| crystal | space group | case | functional | lowest zone-center optical phonon frequency (negative if imaginary) [cm-1] | average ε$_∞$ | orientationally averaged refractive index in the long-wavelength limit |
|---|---|---|---|---|---|---|
| YWN$_3$ | #161 | at p = 10 GPa | DFT-r2SCAN | 113.1 | 11.60 | 3.406 |